Calculations on Co2MgSi [Fm-3m, cubic] with PET-OMat-S (machine-learned potential) yield a volume per atom of 11.6 Å^3/atom.
With optPBE-vdW, we obtain for ordered Mg0.25Hg0.25Zn0.375Cd0.125S [Pm, monoclinic] (remark: doubtful: it includes the strain energy of another functional's geometry) an enthalpy of formation of -0.85 eV/atom.
With r2SCAN, we obtain for TaGaO2 [R-3m] (on the lattice of VGaO2) an average nearest-neighbor distance of 1.961 Å and an average distance from the Ta site to its 6 nearest neighbors of 2.097 Å.
Calculations on ordered TiGa0.5Al1.5 [R-3m, rhombohedral] (same cell size and shape as Hf2GaAl3) with HSE03 yield an elastic stiffness c44 of 75.74 GPa, a Poisson's ratio (Hill) of 0.148, a polycrystalline longitudinal elastic wave velocity vl of 6.759 km/s, a S-wave velocity of the polycrystalline material of 4.344 km/s and a Debye temperature from elastic wave velocities of 551.6 K.
Calculations on Sn2GeC [P-6m2, hexagonal] with LDA (remark: doubtful: it includes the strain energy of another functional's geometry) yield an enthalpy of formation of 0.69 eV/atom.
Calculations on ordered ScSbSe1.5Te1.5 [Imm2, orthorhombic] with HSE06 yield a D(E) averaged from about 0.2 eV below to about 0.2 eV above EF of 0.343 states/eV per atom.
Calculations on TiV3Te8 [R-3m] (spins up-up-down) with LDA yield a magnetization M of 0.09 μB/atom.
With r2SCAN, we obtain for TaRhCu2 [Pmmn, orthorhombic] a D(E) averaged from about 0.2 eV below to about 0.2 eV above EF of 0.474 states/eV per atom.
With PET-OMat-S (machine-learned potential), we obtain for ordered CdS0.1Se0.1Te0.8 [C2/m, monoclinic] a volume per atom of 27.8 Å^3/atom.
With r2SCAN, we obtain for Au5Sn [R32] (+3% biaxial strain in the (0001) plane) an average in-plane stress (tensile positive) of 3.031 GPa.
With MACE-MPA-0 (machine-learned potential), we obtain for ZnCuHf2O6 [R3] (remark: without LO-TO splitting) a highest optical phonon frequency at Γ of 610 1/cm.
With PBEsol, we obtain for Sc3RuCoGa4 [P-6, hexagonal] ((0001) in-plane biaxial strain of -0.8%) a volume per atom of 15.9 Å^3/atom.